DFT results

Q: What does PBEsol give for the Nb-Ru compound NbRu2 (#227)?
A: The wavenumber of the lowest-lying optical phonon at the Brillouin zone centre (negative if imaginary) is -121.0 cm⁻¹.

Q: What does PBEsol give for K5AgS3 (P-62m) (+1.5% biaxial strain in the (0001) plane)?
A: The wavenumber of the lowest-lying optical phonon at the Brillouin zone centre (negative if imaginary) is 45.05 cm⁻¹.

Task: estimate the r2SCAN result for SnSiGe2 (P3m1) (-2.4% uniaxial strain along [11-20]).
Answer: wavenumber of the lowest-lying optical phonon at the Brillouin zone centre (negative if imaginary) 43.86 cm⁻¹

Q: What does PET-OMat-S (machine-learned potential) give for the Mn-Al compound MnAl3 (#221)?
A: The wavenumber of the lowest-lying optical phonon at the Brillouin zone centre (negative if imaginary) is 200.5 cm⁻¹.

Task: estimate the PET-OMat-S (machine-learned potential) result for Na3CuI4 (sodium copper iodide) (#166).
Answer: wavenumber of the lowest-lying optical phonon at the Brillouin zone centre (negative if imaginary) -52.46 cm⁻¹

Task: estimate the PET-OMat-S (machine-learned potential) result for Cr3Si-type Mo3Os ((001)-plane biaxial strain: -1.2%).
Answer: wavenumber of the lowest-lying optical phonon at the Brillouin zone centre (negative if imaginary) 107.2 cm⁻¹

Q: What does MACE-MPA-0 (machine-learned potential) give for NaLiSbNbS6 (#146)?
A: The wavenumber of the lowest-lying optical phonon at the Brillouin zone centre (negative if imaginary) is 58.81 cm⁻¹.

Task: estimate the PBEsol result for CsPbBrCl2 (#123).
Answer: wavenumber of the lowest-lying optical phonon at the Brillouin zone centre (negative if imaginary) -33.62 cm⁻¹

Task: estimate the PET-OMat-S (machine-learned potential) result for Si3Ge2Sn (#156) ((0001)-plane biaxial strain: +1.2%).
Answer: wavenumber of the lowest-lying optical phonon at the Brillouin zone centre (negative if imaginary) 53.34 cm⁻¹

Q: What does MACE-MPA-0 (machine-learned potential) give for Ag2TaNbO6 (R3)?
A: The wavenumber of the lowest-lying optical phonon at the Brillouin zone centre (negative if imaginary) is 60.58 cm⁻¹.

Task: estimate the PBE result for InAlO3 (R3m) (-2.25% biaxial strain in the (10-10) plane).
Answer: wavenumber of the lowest-lying optical phonon at the Brillouin zone centre (negative if imaginary) 180.3 cm⁻¹

Task: estimate the PET-OMAD-S (machine-learned potential) result for MgAl4GeN6 (Cm).
Answer: wavenumber of the lowest-lying optical phonon at the Brillouin zone centre (negative if imaginary) 199.7 cm⁻¹

Task: estimate the revPBE result for Li3Cd (Fm-3m).
Answer: wavenumber of the lowest-lying optical phonon at the Brillouin zone centre (negative if imaginary) 156.5 cm⁻¹

Task: estimate the optB88-vdW result for a sheet of HfSe2.
Answer: wavenumber of the lowest-lying optical phonon at the Brillouin zone centre (negative if imaginary) 89.76 cm⁻¹

Q: What does PBEsol give for SrZrSi2 (strontium zirconium silicide) (#38)?
A: The wavenumber of the lowest-lying optical phonon at the Brillouin zone centre (negative if imaginary) is 132.6 cm⁻¹.

Q: What does Stillinger-Weber (force field) give for Zn6S2Se3Te (#156)?
A: The wavenumber of the lowest-lying optical phonon at the Brillouin zone centre (negative if imaginary) is 38.31 cm⁻¹.

Task: estimate the PBEsol result for Sn5Te4 (tin telluride) (#139) (remark: doubtful: it relaxed to a cell whose proportions differ from the given one's by over 8%).
Answer: wavenumber of the lowest-lying optical phonon at the Brillouin zone centre (negative if imaginary) -27.33 cm⁻¹

Q: What does PET-OMat-S+D3(BJ) (machine-learned potential) give for bismuth oxyselenide (#139) (ε_[001] = -1.6%, uniaxial)?
A: The wavenumber of the lowest-lying optical phonon at the Brillouin zone centre (negative if imaginary) is 58.55 cm⁻¹.

Q: What does PBE give for LiSrIn3P4 (lithium strontium indium phosphide) (#215)?
A: The wavenumber of the lowest-lying optical phonon at the Brillouin zone centre (negative if imaginary) is 61.35 cm⁻¹.

Task: estimate the r2SCAN result for the Li-Bi compound LiBi (#123) (ε_[100] = +2.4%, uniaxial) (remark: doubtful: the k-mesh, or the interpolation on it, may be too coarse).
Answer: wavenumber of the lowest-lying optical phonon at the Brillouin zone centre (negative if imaginary) 160.3 cm⁻¹

Q: What does r2SCAN give for lithium aluminide (#227) (constrained to the LiIn lattice)?
A: The wavenumber of the lowest-lying optical phonon at the Brillouin zone centre (negative if imaginary) is 188.1 cm⁻¹.

Q: What does MACE-MPA-0 (machine-learned potential) give for NiAs-type zirconium monotelluride?
A: The wavenumber of the lowest-lying optical phonon at the Brillouin zone centre (negative if imaginary) is 127.8 cm⁻¹.

Q: What does PET-OMAD-S+D3(BJ) (machine-learned potential) give for Cd2Hg2STe3 (Pm)?
A: The wavenumber of the lowest-lying optical phonon at the Brillouin zone centre (negative if imaginary) is 14.15 cm⁻¹.

Task: estimate the MACE-MPA-0 (machine-learned potential) result for InSc3O6 (indium scandium oxide) (#8).
Answer: wavenumber of the lowest-lying optical phonon at the Brillouin zone centre (negative if imaginary) 65.58 cm⁻¹

Task: estimate the r2SCAN result for B8 aluminum arsenide.
Answer: wavenumber of the lowest-lying optical phonon at the Brillouin zone centre (negative if imaginary) 163.1 cm⁻¹

Q: What does PBE give for potassium lutetium sulfide (#166) (at p = 1 GPa)?
A: The wavenumber of the lowest-lying optical phonon at the Brillouin zone centre (negative if imaginary) is 98.74 cm⁻¹.

Task: estimate the PBE result for ordered Zr0.5Ti0.5O2 (#13).
Answer: wavenumber of the lowest-lying optical phonon at the Brillouin zone centre (negative if imaginary) 114.1 cm⁻¹

Task: estimate the MACE-MPA-0+D3(BJ) (machine-learned potential) result for InGaPAs (#25) ((001)-plane biaxial strain: -1.5%).
Answer: wavenumber of the lowest-lying optical phonon at the Brillouin zone centre (negative if imaginary) 65.34 cm⁻¹

Q: What does PBE+D3(BJ) give for ordered WSe0.5Te1.5 (#156)?
A: The wavenumber of the lowest-lying optical phonon at the Brillouin zone centre (negative if imaginary) is 27.92 cm⁻¹.

Q: What does PW91 give for w-BN (P63mc)?
A: The wavenumber of the lowest-lying optical phonon at the Brillouin zone centre (negative if imaginary) is 471.5 cm⁻¹.

Task: estimate the PBE+D3(BJ) result for AlBN2 (#187) (at p = 1.5 GPa).
Answer: wavenumber of the lowest-lying optical phonon at the Brillouin zone centre (negative if imaginary) -129.2 cm⁻¹

Task: estimate the PET-MAD-S 1.6+D3(BJ) (machine-learned potential) result for zinc metastannate (#160) (+2.4% (0001) biaxial strain, out-of-plane dimension fixed).
Answer: wavenumber of the lowest-lying optical phonon at the Brillouin zone centre (negative if imaginary) 126.5 cm⁻¹